First-principles data

We ran DFT-r2SCAN on hexagonal Lu-Fe-Ir compound Lu2FeIr3 (space group P63/mmc) and found that its energy of formation is -0.80 eV per atom.
When mimetite (Pb5(AsO4)3Cl) is calculated with G0W0 from r2SCAN, before the exciton, the calculated band gap by G0W0, before the exciton is 4.95 eV.
When hexagonal La-Pb compound La5Pb3 (space group P63/mcm) is calculated with DFT-r2SCAN, the largest atomic moment is 0.36 μB, the magnetisation is 0.12 T, the size of the spin polarisation at Fermi level is 72 % and the lead of parallel spins over the best other order is 16 meV per magnetic atom.
When tetragonal holmium cobalt boride (HoCo2B2) (space group I4/mmm) is calculated with DFT-PBE, the shear modulus is 111 GPa and the Young's modulus is 265 GPa.